{"compound": "aluminium nitride", "system": "Al-site Zn adjacent to an Al-site vacancy (Zn_Al–V_Al), charge -1, spin 3/2, about Cs symmetry, nucleus: Al with 4 N at 1.87 to 1.89 Å, 3.75 Å from the atom with the most spin, mean of 2 alike", "method": "r²SCAN on HSE06 geometries", "²⁷Al quadrupolar coupling constant [MHz]": -3.20, "atomic spin population (Voronoi partitioning) [electrons]": -0.002}
{"compound": "alpha-aluminum(III) oxide", "space_group": "R-3c", "system": "Al-site Rh (Rh_Al), charge -2, spin 1, about C3 symmetry, nucleus: Al with 6 O at 1.78 to 2.00 Å, 3.59 Å from the atom with the most spin, mean of 3 alike", "method": "DD-PBE0 on HSE06 geometries", "²⁷Al quadrupolar coupling constant [MHz]": -6.57, "atomic spin population (Voronoi partitioning) [electrons]": 0.001}